First-principles data

Formula  Space group  System  Method  Remark  Binding energy of the lowest-energy configuration found (positive = attractive) [eV]
copper  Fm-3m  substitutional Ru-Ru pair on Cu sites, supercell size: 108 sites  RPBE on rescaled r2SCAN geometries  the same calculation in r2SCAN missed its lab check on indium's pairs in Cu and Ag; the interaction reaches far, so further shells and periodic images may matter  0.298